- silicon-I, technetium interstitial, charge -1, spin 1, about Td symmetry, nucleus: Tc with 10 Si at 2.44 to 2.72 Å, part of the defect and with the most spin: DFT-HSE06 (remark: not checked against measurements; sensitive to the k-mesh) quadrupole coupling eQVzz/h of ⁹⁹Tc 0.00 MHz